Simulation summary

Crystal & Space group & Case & Theory & Remark & Result \\
\hline
trigonal ZrHf$_{2}$C$_{2}$N & P3m1, trigonal & +2.4% biaxial strain in the (0001) plane & PBEsol & - & DOS within ~0.4 eV of E$_{F}$ 0.185 states/eV per atom \\
orthorhombic NiPdSi$_{2}$ & Pmn2$_{1}$, orthorhombic & (100) facet, thickness t = 3.4 Å & PBE & - & vacuum work function 4.67 eV \\
rhombohedral GaInPAs & R3m, rhombohedral & neutral point defect Ga$_\text{i}$, +1.5% biaxial strain in the (0001) plane of the ordered structure, 28-atom supercell, referenced to the pure elements & LDA & - & E$_{f}$ 2.13 eV \\
InAlAsSb & P3m1 & - & PBEsol & - & volume per atom 28.7 Å³/atom \\
CrB-type calcium monosilicide & Cmcm, orthorhombic & (100) facet, thickness t = 11.2 Å & r2SCAN & - & vacuum work function 3.63 eV \\
trigonal AlGaAsSb & P3m1, trigonal & (11-20) facet, thickness t = 8.4 Å & PBEsol & - & calculated E$_{g}$ 1.00 eV \\
tetragonal BaSnF4 (barium tetrafluorostannate) & P4/nmm & - & PBE+D3(BJ) & - & calculated E$_{g}$ 3.51 eV \\
cubic dimagnesium stannide & - & (111) facet, thickness t = 15.6 Å & r2SCAN & - & E$_{surf}$ 0.51 J/m2 \\
cubic PtMnSb & F-43m, cubic & (110) facet, thickness t = 10.9 Å & PET-OMat-S (machine-learned potential) & - & E$_{surf}$ 0.99 J/m2 \\
Ta$_{3}$Se$_{5}$S & - & 2D sheet & revPBE & doubtful & vacuum work function 4.55 eV \\
orthorhombic Si$_{4}$GeC$_{3}$ & Cmm2, orthorhombic & point defect Bi$_\text{Ge}$, biaxially strained by -3% in the ordered crystal's own (110) plane, 1 out of 4 & PBEsol & doubtful: it includes the strain energy of another functional's geometry & substitutional energy 3.58 eV \\
Cu2Al3 & I4/mmm & (101) surface, 8.2 Å film & LDA & - & vacuum work function 4.54 eV \\